First-principles data

ordered AlAs0.5Sb0.5 (P3m1, #156), (11-20)-oriented surface, 6.3 Å thick film; PBE0@PBE; calculated band gap 1.77 eV